Within DFT (PBEsol), tetragonal Ag3CuCl4 in I-42m (+3.6% biaxial strain in the (100) plane) (remark: without LO-TO splitting) is found to have a top optical phonon of 239 cm⁻¹.